DFT results

compound; system; functional; remark; transition-state energy relative to that on the clean surface, both referenced to the gas phase [eV]
the reaction MoO2Cl2* + H* → MoO2Cl* + HCl* on Mo(110) precovered with 10.7 H per nm²; 1.12 nm² cell; rev-vdW-DF2; "this method missed its lab check on clean surfaces' barriers; only an estimate, as no saddle converged; the clean surface's value is doubtful"; 0.79
the reaction Ru(EtCp)(dmpd)* + O* → Ru(dmpd)* + cyclo[C(CH2CH3)(O)CHCHCHCH]* on Ru(0001) precovered with 5.0 O per nm²; 1.59 nm² cell, dmpd: 2,4-dimethylpentadienyl; r2SCAN+rVV10//rev-vdW-DF2; "the same calculation in rev-vdW-DF2 missed its lab check on clean surfaces' barriers; a lower path, on which other bonds change too, may exist; DFT didn't follow the whole path; the clean surface's cell may differ in width; the clean surface's value is doubtful; it binds differently on the clean surface"; 0.03
CH₃OH* + Cl* → CH₃O* + HCl* over Rh(111) at an Cl precoverage of 6.0 per nm²; 1.01 nm² of surface per periodic cell; r2SCAN+rVV10//rev-vdW-DF2; "the same calculation in rev-vdW-DF2 missed its lab check on clean surfaces' barriers; the slab's lower magnetic state isn't used; the clean surface's value is doubtful"; 0.76